Relaxed structures from a DFT study of the recoil ejection of Cl from the surface of initially bare Ge(100), with buckled dimers (p(2×2)), then modified (added HCl: 0.8 per nm²)

They can include metastable forms, forms that only their symmetry keeps from distorting, and reference structures, such as a clean host or a free molecule. Many lattices were held, and may come from another functional. Learned potentials proposed many of the starting structures, and made any amorphous part.

A slab (1 Cl, 56 Ge and 17 H atoms), relaxed in r2SCAN with the first 32 atoms held:
74
Lattice="11.3135 0 0 0 11.3135 0 0 0 25.2" pbc="T T F"
H 3.683 0.842 2.007
H 9.322 0.855 2
H 4.815 1.974 2.007
H 10.459 1.992 2
H 0.855 3.665 2
H 6.498 3.683 2.007
H 1.992 4.802 2
H 7.63 4.815 2.007
H 3.665 6.511 2
H 9.34 6.498 2.007
H 4.802 7.649 2
H 10.472 7.63 2.007
H 0.842 9.34 2.007
H 6.511 9.322 2
H 1.974 10.472 2.007
H 7.649 10.459 2
Ge 2.828 0 2.938
Ge 8.485 0 2.938
Ge 0 2.828 2.938
Ge 5.657 2.828 2.938
Ge 2.828 5.657 2.938
Ge 8.485 5.657 2.938
Ge 0 8.485 2.938
Ge 5.657 8.485 2.938
Ge 1.414 1.414 4.353
Ge 7.071 1.414 4.353
Ge 4.243 4.243 4.353
Ge 9.899 4.243 4.353
Ge 1.414 7.071 4.353
Ge 7.071 7.071 4.353
Ge 4.243 9.899 4.353
Ge 9.899 9.899 4.353
Ge 11.308 0.006 5.767
Ge 8.521 2.792 5.757
Ge 2.79 2.867 5.757
Ge 0.015 5.645 5.759
Ge 5.64 5.673 5.762
Ge 2.874 8.44 5.765
Ge 8.446 8.523 5.757
Ge 5.669 11.298 5.759
Ge 4.229 1.431 7.079
Ge 7.086 4.228 7.079
Ge 9.883 7.085 7.079
Ge 1.441 9.873 7.097
Ge 9.913 1.401 7.256
Ge 1.409 4.268 7.259
Ge 4.259 7.054 7.279
Ge 7.045 9.904 7.259
Ge 2.831 0.011 8.484
Ge 5.621 2.858 8.456
Ge 8.456 5.692 8.456
Ge 11.303 8.484 8.484
Ge 0.019 2.818 8.705
Ge 2.832 5.646 8.746
Ge 5.667 8.481 8.746
Ge 8.495 11.294 8.705
Ge 7.005 1.473 10.002
Ge 9.839 4.307 10.003
Ge 1.562 1.449 10.088
Ge 4.248 4.097 10.069
Ge 7.216 7.065 10.07
Ge 1.458 7.232 10.084
Ge 9.864 9.751 10.088
Ge 4.081 9.854 10.085
Ge 4.873 0.697 10.893
Ge 10.615 6.439 10.893
Ge 0.69 10.622 10.872
Ge 7.88 3.431 11.215
Ge 6.105 5.208 11.239
Ge 3.24 2.446 11.703
Ge 8.868 8.072 11.704
Ge 2.384 8.928 11.708
H 5.822 5.491 12.732
Cl 8.462 2.849 13.253
